Computed values

gas-phase reaction Ge(OMe)4 → Ge(OMe)3 + OMe / a collision-limit estimate on r2SCAN-D4//PBE0-D3(BJ) (remark: not checked against measurements) / common logarithm of an upper bound on the high-pressure-limit rate constant in s⁻¹ at 200 °C: -18.2 / common logarithm of an upper bound on the high-pressure-limit rate constant in s⁻¹ at 300 °C: -11.6 / common logarithm of an upper bound on the high-pressure-limit rate constant in s⁻¹ at 400 °C: -7.0
β-Si3N4(0001) surface with 6.0 NH2 and 6.0 NH groups per nm², surface N atom (bonded to H and Si, and to Si of the adsorbate; donating an H bond to N; 0.1 Å above the adsorbate-free surface's top heavy atom) beside the adsorbed product of the step N-H* + SiH(NMe2)3 → N-SiH(NMe2)2* + HNMe2, adsorbed at a surface density of 0.67 × 10¹⁴ per cm² / PBEsol ΔSCF on r2SCAN+rVV10 geometries (remark: its lab check passed, but had no case like this; the product may have lower forms) / N 1s core-level binding energy (CLBE, from the surface's pre-adsorption vacuum level, aligned to one measured peak): 401.48 eV / N 1s relative binding energy (substrate line set to zero): 0.93 eV
ordered Hf0.5Zr0.5O2 (space group Pc), La_Hf, polar orthorhombic phase, Hf and Zr in alternate (001) planes, charge 0, spin 1/2, about C1 symmetry, nucleus: O with 2 Hf at 2.13 to 2.20 Å, 1 Zr at 2.27 Å and 1 O at 2.28 Å, with the most spin / DD-PBE0 on HSE06 geometries (remark: a lower, rearranged state exists; the defect's images may have set the spin's place) / ¹⁷O Fermi contact term: -52.9 MHz / b(¹⁷O) in A∥ = a + 2b: -87.2 MHz / quadrupolar coupling constant χ of oxygen-17: -8.37 MHz / integrated spin magnetization in the atom's Voronoi volume: 0.548 electrons
the gas-phase reaction TiCp(OtBu)3 → TiCp(OH)(OtBu)2 + Me2C=CH2 / ωB97M(2)//PBE0-D3(BJ) (remark: not checked against measurements) / enthalpy change of the reaction at 298 K: 80.6 kJ/mol
Ge vacancy near the pseudomorphic Si0.75Ge0.25/Si(001) interface, Si0.75Ge0.25 side of interface 1, depth 0.7 Å, 4 Si first neighbours / DFT-HSE06 (remark: one site in one model; the defect moves or rebonds away from this site) / spin-only total magnetic moment of the supercell, charge state -1: 1 μ_B / nearest Si–Si spacing across the vacancy for q = -1: 2.37 Å / highest Hirshfeld atomic spin density, on Si, q = -1: 0.29 μ_B
SiO2 on Si0.75Ge0.25(110) strained to Si, Si atom (bonded to 3 O at 1.61 to 1.64 Å and 1 Si at 2.38 Å; 1.1 Å from the defect's centre; 4.1 Å into the amorphous SiO2 from the interface) at an O vacancy (charge 0; 4.7 Å into the amorphous SiO2 from the interface) in a stack / DFT-HSE06 (remark: one small model of the interface) / Si IAO charge (ground state): 1.40 e
AlHI2 adsorbed on Al/Ir-terminated IrAl(110) / RPBE//rev-vdW-DF2 (remark: the same calculation in rev-vdW-DF2 missed its lab check; a bond is so stretched that an adsorbate may be little more than its pieces; some starts fell apart, so it may be short-lived) / energy of adsorption (negative = exothermic): -2.39 eV / formation energy (reference species: Al(s), HI(g), H2(g)): -3.84 eV
reaction [MoO2(C2O4)(H2O)2] + C2H2O4 ⇌ [MoO2(C2HO4)2(H2O)2] in aqueous solution, ligand, in any protonation state: oxalate / ωB97M-V/C-PCM//B3LYP-D4 with no outer waters (remark: not checked against measurements, and ωB97M-V/SMD's mean absolute error on binding constants is 8.1 log units) / base-10 logarithm of the equilibrium constant at 25 °C: -2.9
the reaction acac* + CH3CH2OH* → Hacac* + CH3CH2O* on Mo(110), Hacac: acetylacetone (enol), acac: acetylacetonate / rev-vdW-DF2 (remark: not checked against measurements) / surface reaction energy ΔE, each adsorbate in its own cell: -0.37 eV
clean NiO(100), ligand transfer O* + SOCl2 → O-SOCl* + Cl*, which hands Cl to a top Ni atom (originally bonded to 5 O), 1.38 nm² slab cell / RPBE//r2SCAN+rVV10 (remark: not checked against measurements; a surface atom is also pulled from its site) / adsorption energy E_ads prior to reaction, with negative values for exothermic adsorption: -0.69 eV
the reaction Ni(CH2CHCH2)2* → Ni(CH2CHCH2)* + CH2CHCH2* on Ni-terminated δ-Ni2Si(100) (axes b < a < c) / rev-vdW-DF2 (remark: this method puts whole depositions too far uphill) / surface reaction energy ΔE, each adsorbate in its own cell: -0.52 eV
amorphous InGaZnO4 generated with a cooling rate of 270 K/ps, O atom (bonded to 2 In and 2 Zn at 1.97 to 2.19 Å), quenched structure 2, no defects / DFT-r2SCAN (remark: such values missed their lab check; a learned potential made the glass) / nuclear quadrupole coupling constant C_Q of ¹⁷O: -2.43 MHz / asymmetry η_Q of the quadrupole coupling tensor: 0.10
Br loss from SiBrN(CH3)2* to give SiN(CH3)2* and Br* on the Si-terminated (210) facet of TiSi (axis convention b < c < a) / harmonic transition-state theory on RPBE//rev-vdW-DF2 / decadic logarithm of the forward rate coefficient in s⁻¹ at 200 °C: 11.9 / decadic logarithm of the forward rate coefficient in s⁻¹ at 300 °C: 12.1 / decadic logarithm of the forward rate coefficient in s⁻¹ at 400 °C: 12.2 / 300 °C reverse rate constant per site at unit coverages, log10(k/s⁻¹): 11.0
Si dangling bond (backed by two Ge and one O) with Al in place of the Si near the interface of HfO2/SiO2 on Si0.75Ge0.25(001) strained to Si, 0.4 Å into the Si0.75Ge0.25 from interface 4, lower (001) face of Si0.75Ge0.25 against SiO2 / DFT-r2SCAN (remark: one site in one model; shallow levels aren't counted) / thermodynamically stable charge state for all Fermi levels in the Si0.75Ge0.25 gap: 0.00 e
Nb (space group Im-3m), free-standing 0.67 nm thick (111) film, 7 atomic layers / PBEsol on rescaled r2SCAN geometries (remark: functionals differ widely on its moments) / g(E_F), electronic density of states per atom at the Fermi level: 1.07 states/(eV atom)
N on O's site in amorphous Ga-Zn oxide (Ga:Zn = 1:5), at an O site originally bonded to Ga at 1.80 Å, Zn at 1.89 Å, Zn at 1.98 Å / HISS (remark: a learned potential made the glass; not checked against measurements, and a related check on crystals missed; one site in one model) / V_O filling energy per ½N2 (charge 0 vacant, -1 occupied, ε_F at the CBM, negative if energy is released): 0.25 eV / V_O filling energy per ½N2 (charge +2 vacant, -1 occupied, ε_F at the CBM, negative if energy is released): -1.23 eV